DFT results

- bcc W symmetric tilt Σ9 (114)/[1-10] GB with B solute, A = 0.85 nm² per solute: r2SCAN (remark: not checked against measurements) EFS^seg (interstitial site in bulk W, solute unmoved by the cleavage, negative = binding) -3.72 eV